Simulation summary

interstitial W in amorphous GeS2, averaged over the lowest-energy site in each cell; r2SCAN (remark: not checked against measurements; a learned potential made the glass; the guest binds to a flaw of the glass in some cells; inside a band); transition level (4+/2+) above Ev: -1.01 eV
SiH3CH3 adsorbed on the Si-terminated Mo3Si(110) surface pre-covered by 17.7 F nm⁻², A = 1.35 nm²; rev-vdW-DF2 (remark: this method missed its lab check on clean surfaces; the surface itself rearranges); E_ads (negative if bound): -0.25 eV
Si, Au(Si)-Mn(i), charge-state-specific ground-state geometry; r2SCAN; acceptor level (0/-) above Ev: 0.65 eV; ∂(ε(0/-1) − E_VBM)/∂P: 3 meV/GPa; rate of change with pressure of EC − ET for the (0/-1) level: -21 meV/GPa
a-HfO2 on a-In3GaZn2O8, O atom (bonded to 1 Zn at 1.98 Å, 1 Hf at 2.01 Å and 1 In at 2.11 Å; 6.5 Å from the defect's centre; 0.7 Å into the amorphous In3GaZn2O8 from the interface) at an O vacancy with added 2 H (charge +4; 0.3 Å into the amorphous In3GaZn2O8 from the interface) in a stack; PBEsol ΔSCF on HSE06 geometries (remark: atoms' shifts narrowly missed their lab check; one small model of the interface; includes a wider rearrangement of the stack; the passivant doesn't stay bonded at the defect); ΔEB(O 1s) relative to the same atom in the defect-free system: 0.58 eV; initial-state component of the O 1s CLS vs. the same atom in the defect-free cell: 0.57 eV; final-state contribution to the O 1s core-level shift relative to the same atom without the defect: 0.01 eV
bixbyite In2O3(111) with a bridging hydroxyl coverage of 3.4 OH/nm², reaction O-H* + O-InMe(dmp)* → (O)2In(dmp)* + CH4 (later ligand exchange; following O-H* + InMe2(dmp) → O-InMe(dmp)* + CH4; the grafted In is bonded to one O and one OH of the surface; dmp = 3-dimethylaminopropyl), surface supercell of 1.78 nm²; r²SCAN+rVV10 (remark: not checked against measurements); ΔEr at the best site identified, products at infinite separation: 0.49 eV
bare zinc-blende ZnS(110), etch step SF6(g) → F and SF5, at the surface (SF6 breaking its S-F bond), 1.22 nm² cell; RPBE//r²SCAN+rVV10 (remark: not checked against measurements; a lower path may exist; no saddle was found; other bonds change too); intrinsic barrier from the adsorbed state: 1.21 eV; overall barrier (largest rise from any state to a later one): 1.43 eV
reaction Mo((CH3)3CN)2(N(CH3)2)2* → Mo((CH3)3CN)(N(CH3)2)2* + (CH3)3CN* on Mo(321) precovered with 1.8 (CH3)3CN per nm², A = 1.67 nm²; RPBE//rev-vdW-DF2; TS energy vs. gas-phase reactant: 1.77 eV
bare W(110) surface, one impact of a neutral 25 eV Ne atom, incidence along the surface normal, impact parameter 0.87 Å with respect to first-layer W and 0.84 Å with respect to W at 2.1 Å depth, surface temperature 0 K, depth counted downward from the top host atom; r²SCAN molecular dynamics (remark: one trajectory, not a mean); kinetic energy of the target slab 0.8 fs into the simulation: 0.00 eV; kinetic energy of the target slab 5 fs into the simulation: 0.00 eV; kinetic energy of the target slab 9.3 fs into the simulation: 0.00 eV; kinetic energy of the target slab 13.5 fs into the simulation: 0.00 eV; kinetic energy of the target slab 18.3 fs into the simulation: 0.31 eV; kinetic energy of the target slab 20.5 fs into the simulation: 1.38 eV
Dy2O3 (Ia-3), Cr(Dy) center, at the 8a Wyckoff position, CN = 6 (O), d_avg = 2.28 Å, Δμi = 0 for all exchanged species, referenced to the pure elements; HSE06 (remark: a hybrid suits this metal reservoir poorly; the guest's 4f shell is frozen; not checked against measurements); formation energy for EF in the middle of the band gap: 3.88 eV; defect charge state q (EF at midgap): 0.00 e; formation energy at the VBM for charge state +2: 1.95 eV; formation energy at the VBM for charge state +1: 2.44 eV; formation energy at the VBM for charge state 0: 3.88 eV; formation energy at the VBM for charge state -1: 8.30 eV
cubic Y2O3 (Ia-3), N on O's site, net spin 0 μB at charge +1 and 1 μB at charge 0; r2SCAN (remark: one charge is never the lowest (negative U); the spin is unsure; this method missed its lab check); donor level (+/0) above Ev: 0.57 eV; donor level (+/0) below Ec: 4.11 eV
bare NiAl(110) surface, C atom (bonded to 3 H and C) of intact adsorbed EtNH2, adsorbed at a surface density of 1.08 × 10¹⁴ per cm²; r²SCAN ΔSCF on r²SCAN+rVV10 geometries (remark: not checked against measurements; the hole is probably overscreened in this small cell; a charge-transfer final state, so the main line may lie higher); core-level C 1s binding-energy shift (relative to C bonded to 3 H and C in gaseous EtNH2, after adding the adsorbate-free surface's work function): 0.49 eV; final-state (screening) part of the C 1s shift (relative to C bonded to 3 H and C in gaseous EtNH2, after adding the adsorbate-free surface's work function): -1.25 eV
bare alpha-Al2O3 (0001), C atom (bonded to 3 H and B; C-B 1.61 Å) of intact adsorbed BMe3, adsorbed at a surface density of 0.73 × 10¹⁴ per cm²; HSE06 ΔSCF on r²SCAN+rVV10 geometries (remark: its lab check passed, but had no case like this); C 1s core ionization energy (relative to the vacuum level of the surface with no adsorbate, calibrated using one experimental peak): 289.22 eV
3C-SiC (F-43m), Fe on Si's site, net spin 4 μB at charge 0 and 5 μB at charge -1; HISS (remark: from an extrapolated curve; such barriers missed their lab check, and real ones can be far lower); height of the crossing point above the initial-state minimum in the configuration coordinate diagram, hole capture at q = -1: 0.60 eV
amorphous In-Ga-Zn oxide (In:Ga:Zn = 4:1:1), O atom (bonded to 1 In and 3 Zn at 1.92 to 2.12 Å), defect-free, quenched sample 7; HSE06 on r²SCAN geometries (remark: such values missed their lab check; a learned potential made the glass); nuclear quadrupole coupling constant C_Q of ¹⁷O: 3.60 MHz
TaC (Fm-3m), free-standing 1.79 nm thick (100) film, 8 atomic layers; PBEsol + non-self-consistent spin-orbit coupling on rescaled r²SCAN geometries; density of states at the Fermi level: 0.329 states/(eV atom)
Mo3Al (Pm-3n), Bi impurity, chemical potentials bounded by the elemental phases or spontaneous vacancy formation, competing compounds not considered; PBEsol on r²SCAN geometries (remark: the same calculation in r2SCAN missed its lab check; this route is in doubt); activation energy for Mo-vacancy-mediated diffusion at equilibrium under Mo-rich conditions, referenced to the most stable site: 7.60 eV; equilibrium Ea for Mo-vacancy-assisted diffusion from the ground-state site, Al-rich: 6.01 eV
zircon (ZrSiO4), N(O) center, spin magnetic moments of 0 and 1 μB in charge states +1 and 0, respectively; HISS (remark: one charge is never the lowest (negative U); the same atoms are lower as another defect; a lower electronic state was found; the carrier changes its orbital on the way; one vibration describes it poorly; such barriers missed their lab check, and real ones can be far lower); height of the crossing point above the initial-state minimum in the configuration coordinate diagram, hole capture at q = 0: 0.19 eV
N_2O≡Si• dangling bond with added Br, near the Si4O5N2/Si(001) interface, 4.1 angstroms inside the Si4O5N2 (amorphous) from interface 1; HSE06 (remark: one site in one model; the site was built around H, so may be tight; a lower structure may be missing; not checked against measurements); reaction energy ΔE for passivation with a reservoir of Br2 molecules (Fermi level in the middle of the silicon band gap, negative when exothermic): -0.17 eV; passivation reaction energy ΔEr (products minus reactants, HBr source, 1/2 H2 by-product, EF at mid-gap of Si): 0.37 eV
bilayer of MoSiGeN4 (N-Si-N-Mo-N-Ge-N from the bottom) in AbBcBbA CbBaBbC stacking, stacking notation starts at the bottom, capitals mark anions; r²SCAN+rVV10; d_int (distance between the layers' facing atomic planes): 3.035 Å; wavenumber of the rigid-layer shear mode: 10.2 cm⁻¹; rigid-layer breathing mode frequency: 29.3 cm⁻¹
MoCl5 adsorbed on the Cl-precovered (4.8 nm⁻²), Si-terminated (112) surface of tetragonal MoSi2, A = 1.24 nm²; RPBE//rev-vdW-DF2 (remark: the same calculation in rev-vdW-DF2 missed its lab check on clean surfaces; the surface itself rearranges; the layer rearranges into a higher form than its reference, and a lower one may exist; it may split as it lands); E_ads (negative if bound): 1.62 eV
Be at the coincidence interface of Mo(001) with TiN(001), substituting for Mo 1.8 Å from the interface plane, one solute atom per 0.79 nm², matched at 8:9 surface cells, rotated by 45°, TiN strained by -0.7% and -0.7%; r2SCAN (remark: not checked against measurements; an idealized interface, with no sites tried inside the TiN); energy of the segregated solute minus that of the solute on a substitutional site in bulk Mo: -2.11 eV
monoclinic ZrO2, Pt(Zr) center, charge +2, spin 1, about C1 symmetry, nucleus: Zr with 7 O at 2.05 to 2.28 Å, 3.72 Å from the atom with the most spin; r²SCAN on HSE06 geometries (remark: not checked against measurements; a lower, rearranged state exists); ⁹¹Zr quadrupole coupling constant CQ: -19.0 MHz
zinc-blende GeSi (F-43m), W(Si) center, ordered structure, charge state -1, 1 unpaired electron, free-carrier scattering neglected; HSE06 (partly with r²SCAN force constants) + T-matrix and Boltzmann transport (remark: the same calculation in r2SCAN missed its lab check on dopants that give free carriers; leaves out scattering by the defect's spin or reorientation; from a small supercell, whose images affect the defect strongly; the real, disordered material conducts heat much less well; the force constants are rough); critical defect concentration for a 10% drop in κL at 300 K: 9.3e+17 per cm³; critical defect concentration for a 50% drop in κL at 300 K: 2e+19 per cm³
m-HfO2, Ca(Hf)-F(i), N↑ − N↓ equivalent to 1 μB at q = -2 and 0 μB at q = -3, higher-lying local minimum at q = -2; HSE06 (remark: one charge is never the lowest (negative U); such energies were too low in their lab check); vertical photoluminescence energy for electron capture at charge -2: 2.13 eV
the gas-phase abstraction Ti(N(CH3)2)2Cl2 + SiCl3 → Ti(N(CH3)2)2Cl + SiCl4; r²SCAN-D4//ωB97X-D3(BJ) (remark: the same calculation in ωB97M-V missed its lab check on transition metals' reaction enthalpies); enthalpy of reaction at 298 K: 14.2 kJ/mol
a-In-Zn-O (cation ratio In:Zn = 1:2), O atom (bonded to 1 In and 3 Zn; 3.30 Å from the defect) at an O vacancy (charge +2; the missing O was bonded to 2 In and 2 Zn; nearest metals Zn at 1.9 Å, In at 1.9 Å, Zn at 2.0 Å, In at 2.5 Å and Zn at 3.0 Å); HSE06 on r²SCAN geometries (remark: such values missed their lab check; a learned potential made the glass); nuclear quadrupole coupling constant C_Q of ¹⁷O: 2.23 MHz
bixbyite Sc2O3, V(O)-H(i), charge 0, C1 symmetry, local vibrational mode: the highest of 2; RPBE at r²SCAN's lattice (remark: the H fills the vacancy); harmonic frequency: 1274 cm⁻¹
fluorinated m-ZrO2(-111), F areal density 18.0 × 10¹⁴ cm⁻², reaction Zr* + 4 F* + TMEDA(g) → Zr vacancy + ZrF4(TMEDA)(g) (TMEDA = tetramethylethylenediamine) at a top Zr atom (originally bonded to 6 F; already out on the surface, 6.4 Å from its lattice site), after surface restructuring, in a cell of 1.33 nm²; ωB97M-V//r²SCAN+rVV10 (remark: not checked against measurements; the surface has many rebuilt forms, and lower ones may exist; the surface is metastable, as it has a lower form); overall reaction energy, normalized per atom removed: 0.46 eV
a parallel bilayer of CdI2-type ZnBr2 on HfSe2 in AbC BcA stacking, sites lettered from the bottom, anions in capitals, strained to a common lattice; HSE06 on r²SCAN+rVV10 geometries (remark: not checked against measurements); Ev(Γ) vs. top-surface vacuum level: -6.026 eV; layer-resolved VBM weight (layer 1, numbered bottom to top): 100 %; layer-resolved VBM weight (layer 2, numbered bottom to top): 0.00 %; E_CBM(M) − E_vac (top side): -4.783 eV; layer-projected weight of the conduction band minimum (CBM) on layer 1 from the bottom: 100 %; layer-projected weight of the conduction band minimum (CBM) on layer 2 from the bottom: 0.00 %
(101) surface of α-cristobalite SiO2 with 4.9 F/nm², ligand transfer F* + SiF2Cl2 → Cl* + SiF3Cl, which hands Cl to a top Si atom (originally bonded to 3 O and 1 F), cell area 1.63 nm²; transition-state theory on ωB97M-V//r²SCAN+rVV10 (remark: r2SCAN+rVV10 missed its lab check on barriers); lg(r/s⁻¹) per free surface site at 150 °C, starting from the gas at a pressure of 1 Torr: -19.8; lg(r/s⁻¹) per free surface site at 250 °C, starting from the gas at a pressure of 1 Torr: -16.0; lg(r/s⁻¹) per free surface site at 350 °C, starting from the gas at a pressure of 1 Torr: -13.3; log10 of the first-order rate constant in s⁻¹ for reaction of the adsorbed reactant at 150 °C: -12.2; log10 of the first-order rate constant in s⁻¹ for reaction of the adsorbed reactant at 250 °C: -7.7; log10 of the first-order rate constant in s⁻¹ for reaction of the adsorbed reactant at 350 °C: -4.6
amorphous In-Ga oxide (In:Ga = 2:1), In atom (bonded to 6 O; 2.54 Å from the defect) at interstitial H (charge -1; as a hydroxyl; nearest metals In at 2.5 Å, Ga at 2.7 Å, In at 2.8 Å, In at 2.8 Å and Ga at 2.9 Å); r2SCAN (remark: such values missed their lab check, which had only other elements; a learned potential made the glass; it may ionize in a larger cell; metals trap two of the electrons, and in HSE06 such forms are almost never as stable as charge +1; includes a lasting rearrangement of the glass); quadrupole coupling constant C_Q of ¹¹⁵In: 123 MHz; asymmetry parameter of the nuclear quadrupole interaction: 0.81
bare wurtzite ZnO(10-10), recoil ejection of O from the surface, kick 50° from the outward normal at a random open azimuth to the O atom, which has 3 O-Zn bonds to the surface and is outermost, 1.34 nm² cell at 0 K; r²SCAN molecular dynamics (remark: not checked against measurements; may be off, as the trajectory didn't conserve energy well; a weaker kick sends it skimming sideways, and might free it in the end); threshold recoil energy: 9.41 eV; threshold recoil energy normalized to the frozen-atom removal energy: 1.51